Compound, Space group, System, Theory, Remark, Result
surface reaction SiH(CH3)3_ads → Si(CH3)3_ads + H_ads on single-crystal Mo(110), -, -, harmonic transition-state theory on optB88-vdW//rev-vdW-DF2, "the same calculation in rev-vdW-DF2 missed its lab check on barriers; the path may rise further; it probably has a faster way to split; only an estimate, as no saddle converged", "log10 of the forward rate constant in s⁻¹ at 200 °C 9.2; log10 of the forward rate constant in s⁻¹ at 300 °C 9.6; log10 of the forward rate constant in s⁻¹ at 400 °C 9.8; log10 of the reverse rate constant in s⁻¹ at 300 °C, per site at unit coverages -0.4; log10 of the reactive uptake coefficient per gas-surface collision at T = 300 °C -2.0"
a-Ga2O3, -, "Ga atom (bonded to 5 O; to 4 O without the defect; 3.90 Å from the defect) at an O vacancy (charge +2; the missing O was bonded to 3 Ga; nearest metals Ga at 2.1 Å, Ga at 2.4 Å, Ga at 3.0 Å, Ga at 3.2 Å and Ga at 3.5 Å)", r²SCAN, such values missed their lab check; a learned potential made the glass; the structure isn't a minimum in HSE06; includes a lasting rearrangement of the glass, C_Q (e²qQ/h) of ⁷¹Ga 31.9 MHz; electric field gradient asymmetry parameter 0.25
crystalline InGaZnO4 (R3m) at a substitutional Ca doping level of 3.1×10²¹/cm³ (Zn-site fraction 25%), -, "Ga/Zn layer-ordered crystal, periodic neutral dopants, pristine r2SCAN cell, no SOC", TASK on r²SCAN geometries, not checked against measurements, impurity potential seen by electrons 2.69 eV from E_C at a crystal momentum transfer of 1.12 Å⁻¹ (rms matrix element × V_cell) 33 eV Å³
adsorbate-free Rh (111) facet, -, "surface Rh atom (bonded to 9 Rh, and to Ta of the adsorbate; 0.2 Å above the adsorbate-free surface's top heavy atom) beside reacted Ta(NMe2)5 (split into C8H24N4Ta (on Rh) and C2H6N (on Rh)), adsorbed at a surface density of 1.01 × 10¹⁴ per cm²", RPBE ΔSCF on r²SCAN+rVV10 geometries, "its lab check passed, but had no case like this; other products may be lower", Rh 3d5/2 XPS peak position on a Fermi-referenced binding-energy scale calibrated with one measured line 307.10 eV; Rh 3d5/2 binding energy shift relative to the substrate peak -0.12 eV
indium phosphide (InP), "F-43m, cubic", "Si replacing P at the coherent twin interface with (111) twin plane, ortho-twin, in the -1 charge state", HSE06 on r²SCAN geometries (VASP), not checked against measurements; uncertain by about 0.005 eV from the potential step across the fault, "dopant segregation energy at the site closest to the fault plane, taken from the side of the polar fault with the lower dopant energy, negative values meaning segregation is favored 0.022 eV; minimum segregation energy over sites near the planar fault, for the side of the polar fault on which the defect has the lower energy, negative if bound to the fault 0.005 eV"
gas-phase DEA reaction MoH2Cl4 + e⁻ → MoHCl4 + H⁻, -, -, r²SCAN-D4//ωB97X-D3(BJ), not checked against measurements; the neutral has a lower form, thermochemical onset at 0 K 0.85 eV
a-InGaZnO4, -, "O atom (bonded to 3 In and 1 Zn; 3.45 Å from the defect) at an O vacancy holding two H (charge +2; as one H on metal and a hydroxyl; the missing O was bonded to 2 Ga and 1 Zn; nearest metals Ga at 1.8 Å, Ga at 1.9 Å, Zn at 2.5 Å, Zn at 3.9 Å and Ga at 3.9 Å)", r²SCAN, such values missed their lab check; a learned potential made the glass, electric quadrupole coupling constant C_Q of the O-17 nucleus -2.52 MHz; electric field gradient asymmetry parameter 0.63
low quartz (silica), -, "hafnium replacing silicon adjacent to an interstitial hydrogen atom, total magnetic moment 1 μB for q = 0 and 0 μB for q = -1, metastable configuration at q = 0", HSE, one charge is never the lowest (negative U); such energies were too low in their lab check, vertical emission energy for radiative electron capture at charge state 0 0.70 eV; vertical photoionisation energy for electron release from charge state -1 5.96 eV; classical (Franck-Condon) emission energy for radiative hole capture at charge -1 1.86 eV; vertical photoionisation energy for hole release from charge state 0 7.12 eV